Computed values

crystal & symmetry & theory & elastic stiffness constant C$_{33}$ [GPa] & elastic stiffness constant C$_{44}$ [GPa] & Poisson's ratio ν$_{H}$ in the Hill approximation & longitudinal sound speed in the polycrystalline material [km s⁻¹] & shear sound speed (polycrystalline) [km s⁻¹] & Debye temperature derived from elastic moduli [K] \\
\hline
Fr$_{3}$HF$_{2}$ & P$\bar{3}$m1 & HSE06 & 25.37 & 10.00 & 0.278 & 2.091 & 1.160 & 121.9 \\
Li2HfF6 & P-31m & r²SCAN & 129.7 & 53.24 & 0.237 & 4.870 & 2.859 & 426.1 \\